DFT results

With optB88-vdW, we obtain for thallium bismuth telluride (TlBiTe₂) [R-3m] a lattice constant a of 4.576 Å and a lattice constant c of 23.722 Å. In the lab, it shows a = 4.509, c = 23.13 Å (F5_1).

Calculations on beta-triniobium octabromide with r²SCAN0 yield a lattice constant a of 7.091 Å and a lattice constant c of 40.882 Å. Experiment gives Nb3Br8 (R-3m) a = 7.08, c = 38.975 Å (β).